First-principles data

According to r2SCAN+SOC, the (001) face of intermetallic YScGa (Pnma) (8.2 Å thick film) has a surface energy per unit area of 1.2 J/m2.
At the CHGNet 0.3.0 (machine-learned potential) level, the (010) face of hafnium manganese oxide (HfMnO4) (P2/c) (15.4 Å thick film) (remark: not the ground state) shows a surface energy per unit area of 0.8 J/m2.
According to HSE06, the (100) surface of W2NiP3 (C2/m) (12.1 Å film) (remark: doubtful: it includes the strain energy of another functional's geometry) has a surface energy per unit area of 2.1 J/m2.
At the SevenNet-l3i5 (machine-learned potential) level, the (001) surface of SbP5 (P21/m) (16.3 Å film) shows a surface energy per unit area of 0.2 J/m2.